Calculated properties

| crystal | case | method | remark | shortest bond length O-Hf [Å] | longest bond length O-Hf [Å] | bond length O-Hf (to the adsorbate) [Å] |
|---|---|---|---|---|---|---|
| hydroxylated monoclinic HfO2(-111), with 2.3 terminal OH and 2.3 bridging OH per nm² | surface O atom (bonded to 3 Hf, and to Hf of the adsorbate; 1.3 Å below the adsorbate-free surface's top heavy atom) beside reacted HfI4 (split into HfI3 (on Hf and O) and I (on Hf)), coverage 0.76 per nm² | r²SCAN+rVV10 | other products may be lower | 2.21 | 2.41 | 2.09 |